| Formula | System | Method | Remark | Result |
|---|---|---|---|---|
| amorphous SiO2 surface with 4.1 OH groups per nm² | band of the antisymmetric C-H stretch of CH3 bonded to Si (4 modes per cell) at the reacting site after the step O-H* + SiMe3(NMe2) → O-SiMe2(NMe2)* + CH4, 1.5 nm² cell | PBEsol | not checked against measurements; one small patch, and a learned potential made the glass; the product may have lower forms | infrared intensity (per cell, field normal to the surface) 5.0 km/mol |
| Si(001)-(2×1) surface terminated with hydrogen except at the reaction site | band of the Ge-Si stretch of SiH3 bonded to Ge (2 modes per cell) at the reacting site after the step Si2H6(g) → SiH3* + SiH3* (at neighbouring atoms of two dimers in one row (bare Ge and bare Ge)), 2.4 nm² cell | r2SCAN+rVV10 | not checked against measurements; this method's intensities are noisy on Si and Ge, and weak ones by twofold or more; the product may have lower forms | infrared intensity (per cell, field normal to the surface) 0.0 km/mol |
| hydroxylated α-Al2O3(0001) with a bridging OH density of 15.3 nm⁻² | band of the antisymmetric C-H stretch of CH3 bonded to C (4 modes per cell) at the reacting site after the step O-H* + Hf(MeCp)2Me(OMe) → O-Hf(MeCp)2(OMe)* + CH4, 1.4 nm² cell | rev-vdW-DF2 | not checked against measurements; the product may have lower forms | infrared intensity (per cell, field normal to the surface) 21 km/mol |
| β-Si3N4(0001) functionalized with NH2 at 6.0/nm² and NH at 6.0/nm² | band of the N-H stretch of hydrogen-bonded NH2 bonded to Si (one mode per cell) at the reacting site after the step N-H* + Hf(NEtMe)4 → N-Hf(NEtMe)3* + HNEtMe, 1.5 nm² cell | PBEsol | not checked against measurements; the product may have lower forms; rough, from few k-points | infrared intensity (per cell, summed over both in-plane directions) 76 km/mol |
| fully passivated Ge(100)-2×1 with one OH on each dimer atom along one side of the row and one H on each along the other | band of the antisymmetric deformation of CH3 bonded to N (mixed with the antisymmetric deformation of CH3 bonded to C; scissor of CH2 bonded to C and N; 6 modes per cell) at the reacting site after the step O-H* + Hf(NEtMe)4 → O-Hf(NEtMe)3* + HNEtMe, 1.3 nm² cell | r2SCAN+rVV10 | not checked against measurements; this method's intensities are noisy on Si and Ge, and weak ones by twofold or more; the product may have lower forms | infrared intensity (per cell, field normal to the surface) 9.4 km/mol |
| pristine Ru(0001) slab | band of the S-C stretch of CH2 bonded to C and S (mixed with the skeletal bend at Ru bonded to 9 Ru and S; one mode per cell) at the reacting site after the step EtSH → SEt* + H* (EtSH dissociates at a bond to H), 1.0 nm² cell | rev-vdW-DF2 | not checked against measurements; the product may have lower forms | infrared intensity (per cell, field normal to the surface) 0.5 km/mol |
| hydroxylated m-HfO2(-111) with 2.3 terminal and 2.3 bridging OH groups per nm² | band of the bend of CH bonded to two C (mixed with the skeletal bend at CH bonded to two C; skeletal bend at C bonded to two C and N; the 9th highest in wavenumber of 9 such; one mode per cell) at the reacting site after the step OH* + aniline → NHPh* + H2O, 1.3 nm² cell | r2SCAN+rVV10 | not checked against measurements; the product may have lower forms | infrared intensity (per cell, field normal to the surface) 12 km/mol |
| bare AlN(10-10) | band of the rock of CH3 bonded to N (the 2nd highest in wavenumber of 4 such; one mode per cell) at the reacting site after the step SiMe3(NMe2) → SiMe3* + NMe2*, 0.9 nm² cell | PBEsol | not checked against measurements; the product may have lower forms | infrared intensity (per cell, field normal to the surface) 0.8 km/mol |